DFT results

formula & system & theory & remark & average O 1s XPS binding-energy shift (initial-state approximation, referenced to the same atoms without the defect) [eV] \\
\hline
amorphous In-Ga-Zn oxide (In:Ga:Zn = 2:1:2) & 12 non-hydroxyl O atoms (those within 4 Å of the defect) at interstitial H (charge -1; as a hydroxyl; nearest metals Ga at 2.3 Å, Ga at 2.5 Å, Ga at 2.6 Å, Zn at 2.6 Å and In at 2.6 Å) & r²SCAN & not checked against measurements; a learned potential made the glass; metals trap two of the electrons, and in HSE06 such forms are almost never as stable as charge +1; includes a lasting rearrangement of the glass; without the cell's charged background, about 0.2 eV higher per unit of positive charge & -0.10 \\